Computed values

Q: What does PET-OMat-S (machine-learned potential) give for Ru3Ga in I4/mmm?
A: The wavenumber of the lowest-lying optical phonon at the Brillouin zone centre (negative if imaginary) is 113.0 cm-1.

Q: What does r²SCAN give for rhombohedral Ag2I3 in R-3c?
A: The cell parameter a is 7.409 Å, the unit-cell parameter c is 20.37 Å, the density ρ is 6.138 g/cm3, the average nearest-neighbor distance is 2.970 Å, the shortest Ag–X distance (X in the first shell) is 2.970 Å and the d_max from Ag to its first coordination shell is 2.998 Å.

Task: estimate the PET-OMAD-S+D3(BJ) (machine-learned potential) result for tetragonal ordered Ba0.5Sr0.5ZrO3 in P4/mmm ((001) biaxial strain, ε = +1.5%).
Answer: strain energy per atom 7.078 meV atom⁻¹ and average in-plane normal stress (+ tensile, − compressive) 5.202 GPa

Q: What does r²SCAN give for trigonal AuInSe2 in P3m1?
A: The electronic density of states near the Fermi level (within about 0.2 eV) is 0.163 states/eV per atom and the mean Fermi speed is 3.490 10⁵ m/s.

Q: What does GGA-PBE give for rhombohedral LiAgF2 in R-3m?
A: The cell parameter a is 3.043 Å, the unit-cell parameter c is 18.89 Å, the density ρ is 5.024 g/cm3, the average nearest-neighbor distance is 2.063 Å, the shortest F–X distance (X in the first shell) is 2.057 Å and the d_max from F to its first coordination shell is 2.079 Å.

Q: What does MACE-MPA-0 (machine-learned potential) give for monoclinic W5Mo2 in C2/m ((010) biaxial strain, ε = -1.6%)?
A: The cell volume per atom is 15.7 Å³/atom.

Task: estimate the GGA-PBEsol result for orthorhombic MgCo2O3 in Imm2 (remark: not the ground state).
Answer: cell volume per atom 11.4 Å³/atom

Task: estimate the GGA-PBEsol result for orthorhombic MnFe3 in Pmm2.
Answer: formation energy -0.04 eV/atom

Task: estimate the GGA-PBE result for trigonal ordered Cd0.5Zn0.5S in P3m1 ((0001) biaxial strain, ε = -1.5%) (remark: without LO-TO splitting).
Answer: ω_max(Γ) 328 cm-1

Task: estimate the PBE+D3(BJ) result for trigonal In2PI in P3m1 ((0001) biaxial strain, ε = +0.8%).
Answer: cell parameter a 4.124 Å, unit-cell parameter c 23.61 Å, density ρ 5.551 g/cm3, average nearest-neighbor distance 2.868 Å, shortest I–X distance (X in the first shell) 3.077 Å and d_max from I to its first coordination shell 3.171 Å

Q: What does GGA-PBEsol give for monoclinic Hf3W3C5 in Cm ((001) biaxial strain, ε = +0.5%)?
A: The electronic density of states near the Fermi level (within about 0.4 eV) is 0.355 states/eV per atom, the strain energy per atom is 0.877 meV atom⁻¹ and the average in-plane normal stress (+ tensile, − compressive) is 2.428 GPa.

Q: What does PET-MAD-S 1.6 (machine-learned potential) give for hexagonal Ca3S2Se in P-6m2?
A: The formation energy is -2.35 eV/atom.